{"compound": "zinc-blende SiC", "system": "Pt-for-Si substitution (Pt_Si), 3C polytype, charge -1, spin 3/2, about Td symmetry, nucleus: Si with 4 C at 1.85 to 1.90 Å, 3.1 Å from the atom with the most spin, mean of 12 alike", "method": "DD-PBE0 on HSE06 geometries", "remark": "the isotropic part lacks core polarization", "²⁹Si a_iso [MHz]": -0.24, "silicon-29 dipolar hyperfine coupling constant (A∥ − A_iso)/2 [MHz]": -0.21}